Calculated properties

Calculations on a cluster of 4 Co atoms on the clean (100) surface of distorted cubic TaN (lowest-lying isomer found, unreacted with the support) with PBEsol (remark: the same calculation in r2SCAN+rVV10 missed its lab check; a soft, vacancy-free slab, unlike the real crystal; the flat form isn't level) yield an energy released per atom when isolated adatoms aggregate into the cluster (positive if exothermic) of 0.62 eV, an energy cost of splitting off one atom as an isolated adatom of 0.95 eV, a per-atom energy with the bulk metal as zero of 1.30 eV, a cluster binding energy per atom with respect to atoms in vacuum (> 0 if bound) of 4.52 eV and a splitting energy into 2-atom + 2-atom adsorbed clusters of 0.85 eV.
With PBEsol, we obtain for W_3 cluster on 1L-MoS$_2$ (lowest-lying isomer found, unreacted with the support) (remark: the same calculation in r2SCAN+rVV10 missed its lab check; rests on an intact structure that is metastable against reacting with the surface) an energy released per atom when isolated adatoms aggregate into the cluster (positive if exothermic) of 2.28 eV, a per-atom energy with the bulk metal as zero of 4.31 eV and a cluster binding energy per atom with respect to atoms in vacuum (> 0 if bound) of 4.83 eV.
Calculations on a 5-atom Pd cluster on TiN(111), with a full layer of NH in the places of the next N (lowest form found, unreacted with the surface) with r2SCAN+rVV10 (remark: this method missed its lab check; an idealized termination) yield an energy released per atom when isolated adatoms aggregate into the cluster (positive if exothermic) of 1.03 eV, an energy cost of splitting off one atom as an isolated adatom of 1.45 eV, a cluster binding energy per atom with respect to atoms in vacuum (> 0 if bound) of 2.53 eV and a splitting energy into 3-atom + 2-atom adsorbed clusters of 2.68 eV.
Calculations on SiO$_2$(101)-supported Cu_3 (α-cristobalite phase, 2.4 –OSiMe3 and 2.4 –OH per nm² of surface) (lowest-lying isomer found, unreacted with the support) with rev-vdW-DF2 (remark: the same calculation in r2SCAN+rVV10 missed its lab check; an atom lies within the surface; may include a change of the surface itself) yield an energy released per atom when isolated adatoms aggregate into the cluster (positive if exothermic) of 1.16 eV and an energy cost of splitting off one atom as an isolated adatom of 1.07 eV.
With r2SCAN+rVV10, we obtain for a 3-atom Cu cluster on Ru(0001), with a quarter layer of O in hcp hollows (2×2) (lowest form found, unreacted with the surface) (remark: this method missed its lab check; the slab's magnetism may be an artefact) an energy released per atom when isolated adatoms aggregate into the cluster (positive if exothermic) of 0.38 eV, an energy cost of splitting off one atom as an isolated adatom of 0.76 eV, a per-atom energy with the bulk metal as zero of 0.60 eV and a cluster binding energy per atom with respect to atoms in vacuum (> 0 if bound) of 3.54 eV.
With PBEsol, we obtain for a 6-atom Bi cluster on a single sheet of h-BN (lowest-lying isomer found, unreacted with the support) (remark: the same calculation in r2SCAN+rVV10 missed its lab check) an energy released per atom when isolated adatoms aggregate into the cluster (positive if exothermic) of 2.35 eV, an energy cost of splitting off one atom as an isolated adatom of 2.92 eV, a cluster binding energy per atom with respect to atoms in vacuum (> 0 if bound) of 2.40 eV, a splitting energy into 4-atom + 2-atom adsorbed clusters of 1.47 eV and a splitting energy into 3-atom + 3-atom adsorbed clusters of 3.00 eV.
With r2SCAN+rVV10, we obtain for a 3-atom W cluster on Ti(0001) (lowest form found, unreacted with the surface) (remark: this method missed its lab check; rests on an intact structure that is metastable against reacting with the surface; the slab's magnetism may be an artefact) an energy released per atom when isolated adatoms aggregate into the cluster (positive if exothermic) of 0.96 eV, an energy cost of splitting off one atom as an isolated adatom of 1.79 eV, a per-atom energy with the bulk metal as zero of 1.91 eV and a cluster binding energy per atom with respect to atoms in vacuum (> 0 if bound) of 6.44 eV.
Calculations on Ir_3 on W(110)-(2×1)-O (0.5 ML, threefold hollow sites) (lowest-energy configuration found, surface reaction allowed) with RPBE (remark: the same calculation in r2SCAN+rVV10 missed its lab check; may include a change of the surface itself; it reacts with the surface, and a lower structure may well be missing) yield an energy released per atom when isolated adatoms aggregate into the cluster (positive if exothermic) of 0.61 eV, a per-atom energy with the bulk metal as zero of 0.54 eV and a cluster binding energy per atom with respect to atoms in vacuum (> 0 if bound) of 5.98 eV.